According to r2SCAN meta-GGA, MgZnTe2 (P4/mmm) has a DOS within ~0.2 eV of EF of 0.270 states/eV per atom and a mean Fermi velocity ⟨vF⟩ of 3.775 10⁵ m/s.
At the DFT (PBE) level, a freestanding sheet of NbSe2Te2Zr shows a DOS within ~0.2 eV of EF of 0.566 states/eV per atom.
At the revTPSS level, orthorhombic IrRu3 (Pmm2) (under biaxial strain of +4.5% in the (001) plane, other dimensions fixed) shows a DOS within ~0.2 eV of EF of 1.002 states/eV per atom.
According to DFT (PBE), cubic BiGa (F-43m) (in the GaSb lattice) (remark: doubtful) has a DOS within ~0.2 eV of EF of 0.070 states/eV per atom.
According to r2SCAN meta-GGA, monoclinic Al3As4Ga (P2/m) has a DOS within ~0.2 eV of EF of 0.261 states/eV per atom.
According to DFT (PBE), antiperovskite BPbSc3 (applied [110]–[001] shear of +4.5%) has a DOS within ~0.2 eV of EF of 0.280 states/eV per atom, a strain energy of 7.645 meV per atom and a tangential stress of 2.643 GPa.
According to DFT (PBEsol), α-MoSi2 (I4/mmm) has a DOS within ~0.2 eV of EF of 0.086 states/eV per atom, a Hill shear modulus of 189.7 GPa, an E_VRH of 442.1 GPa, a relative energy E_rel (reference: P6222 structure) of -27.63 meV per atom, a Poisson's ratio νH in the Hill approximation of 0.165 and a longitudinal wave speed cL in a polycrystal of 8.638 km/s. In the lab, MoSi2 (I4/mmm) shows a shear modulus of 164.8 GPa (tetragonal, sample density 5.991 g/cm3, about 96% dense), a Young's modulus of 406.9 GPa (ceramic, sintered, about 5% porosity) and a Poisson's ratio of 0.165 (tetragonal, about 95% dense, 5.991 g/cc).
According to LAK, orthorhombic SSeV2 (Imm2) has a DOS within ~0.2 eV of EF of 0.803 states/eV per atom and a mean Fermi velocity ⟨vF⟩ of 3.162 10⁵ m/s.
According to PBE+D3(BJ), trigonal MoSe3TeTi (P3m1) has a DOS within ~0.2 eV of EF of 0.313 states/eV per atom.
At the optB88-vdW level, orthorhombic Mo3Nb (Cmmm) (+1% uniaxial strain parallel to [010]) shows a DOS within ~0.2 eV of EF of 0.532 states/eV per atom, a mean Fermi velocity ⟨vF⟩ of 7.052 10⁵ m/s, a strain energy of 1.224 meV per atom and a longitudinal stress in uniaxial tension (+) or compression (−) of 2.439 GPa.
According to DFT (PBEsol), hexagonal Ge3LaTi (P63/mmc) has a DOS within ~0.2 eV of EF of 0.265 states/eV per atom.
At the optB88-vdW level, rutile O2W (under biaxial strain of -3% in the (110) plane, other dimensions fixed) shows a DOS within ~0.2 eV of EF of 0.211 states/eV per atom.
According to LDA (VWN), orthorhombic Ge2NiPd (Pmn21) has a DOS within ~0.2 eV of EF of 0.310 states/eV per atom.
At the DFT (PBE) level, hexagonal IrNiRu2 (P-6m2) shows a DOS within ~0.2 eV of EF of 1.123 states/eV per atom, a mean Fermi velocity ⟨vF⟩ of 3.698 10⁵ m/s, a direction-averaged Drude plasma frequency of 6.241 eV, an in-plane Drude plasma frequency of 6.378 eV, a bare c-axis plasma frequency ωp,c of 5.955 eV and a direction-averaged ρλ of 5.843 10⁻¹⁶ Ω m².
According to PBEsol+SOC, orthorhombic Nb3Zr (Cmmm) has a DOS within ~0.2 eV of EF of 1.591 states/eV per atom and a mean Fermi velocity ⟨vF⟩ of 3.564 10⁵ m/s.
According to rSCAN, Pt6GeSi2 (P-6) (-1.5% biaxial strain in the (0001) plane) has a DOS within ~0.2 eV of EF of 0.195 states/eV per atom.
According to r2SCAN meta-GGA, B2 CoFe ((001) biaxial strain, ε = -1.2%) has a DOS within ~0.2 eV of EF of 0.364 states/eV per atom, a mean Fermi velocity ⟨vF⟩ of 6.481 10⁵ m/s, a spin polarization near the Fermi level of -30.12 % and a maximum spin magnetic moment on a single atom of 3.024 μ_B. In the lab, unstrained CoFe (CuZn type, Pm-3m) shows an ordered moment of 3 μB (for Fe, ordered state).
At the r2SCAN meta-GGA level, B2 CoGa (Pm-3m) shows a DOS within ~0.2 eV of EF of 0.511 states/eV per atom and a mean Fermi velocity ⟨vF⟩ of 2.826 10⁵ m/s.
At the DFT (PBEsol) level, monoclinic GePdPtSi (Pm) (-3% [100] uniaxial strain, lateral dimensions fixed) shows a DOS within ~0.2 eV of EF of 0.245 states/eV per atom, a strain energy of 11.85 meV per atom and a longitudinal stress in uniaxial tension (+) or compression (−) of -8.374 GPa.
At the DFT (PBE) level, ZrTaSiGe (Pmmm) (at 12 GPa) shows a DOS within ~0.2 eV of EF of 0.427 states/eV per atom.
According to r2SCAN meta-GGA, MoCo2Al (Fm-3m) (+3% uniaxial strain along [001], other dimensions held) has a DOS within ~0.2 eV of EF of 0.555 states/eV per atom, a mean Fermi velocity ⟨vF⟩ of 3.107 10⁵ m/s, a spin polarization near the Fermi level of 93.00 % and a maximum spin magnetic moment on a single atom of 1.339 μ_B.
According to LAK, Cr3Si-type Nb3Pt (under an applied pressure of 8 GPa) has a DOS within ~0.2 eV of EF of 1.186 states/eV per atom.
At the DFT (PBE) level, rhombohedral Al2Cu3Pd3 (R-3m) (under an applied pressure of 4 GPa) shows a DOS within ~0.2 eV of EF of 0.356 states/eV per atom.
At the rSCAN level, Ru (Fm-3m) shows a DOS within ~0.2 eV of EF of 1.049 states/eV per atom and a mean Fermi velocity ⟨vF⟩ of 7.057 10⁵ m/s.